Calculated properties

compound, symmetry, system, theory, hole mass (harmonic mean over directions) [m_e]
AlGaPAs, "Pmc21, No. 26", +3.6% shear strain between [001] and [010], PBE+D3(BJ), 0.263